| formula | case | functional | remark | result |
|---|---|---|---|---|
| α-cristobalite SiO2(101) with 4.9 Q³ silanols/nm² | surface O atom (bonded to Si, and to Hf of the adsorbate; 0.4 Å below the adsorbate-free surface's top heavy atom) beside the adsorbed product of the step O-Hf(NEtMe)3* + H → O-Hf(NEtMe)2(NMeCHMe)* + H2 (earlier: Hf(NEtMe)4 binds at O-H and loses NEtMe as HNEtMe), coverage 0.61 × 10¹⁴ cm⁻² | HSE06 ΔSCF on r2SCAN+rVV10 geometries | its lab check passed, but had no case like this; the product may have lower forms | EB(O 1s) (adsorbate-free surface E_vac = 0, calibrated to one experimental line) 536.28 eV; O 1s relative binding energy (substrate line set to zero) -1.67 eV |
| hydroxylated monoclinic HfO2(-111) surface (2.3 terminal OH/nm², 2.3 bridging OH/nm²) | surface O atom (bonded to H and Hf, and to Mo of the adsorbate; accepting an H bond from O; 0.1 Å above the adsorbate-free surface's top heavy atom) beside intact adsorbed MoO2Cl2, coverage 0.76 × 10¹⁴ cm⁻² | r2SCAN ΔSCF on r2SCAN+rVV10 geometries | its lab check passed, but had no case like this | EB(O 1s) (adsorbate-free surface E_vac = 0, calibrated to one experimental line) 536.81 eV; O 1s relative binding energy (substrate line set to zero) 1.61 eV; initial-state contribution to the substrate-referenced oxygen 1s binding-energy shift 0.67 eV; final-state term of ΔEB(O 1s) relative to the substrate peak 0.94 eV |
| bare, unpassivated (0001) surface of the α polymorph of Al2O3 | O atom (bonded to H and C, and to Al of the surface; donating an H bond to O) of intact adsorbed acetylacetone (enol), coverage 0.73 × 10¹⁴ cm⁻² | r2SCAN ΔSCF on r2SCAN+rVV10 geometries | at best metastable, as a reacted form is lower | EB(O 1s) (adsorbate-free surface E_vac = 0, calibrated to one experimental line) 540.25 eV; O 1s relative binding energy (substrate line set to zero) 4.91 eV; initial-state contribution to the substrate-referenced oxygen 1s binding-energy shift 4.42 eV; final-state term of ΔEB(O 1s) relative to the substrate peak 0.49 eV |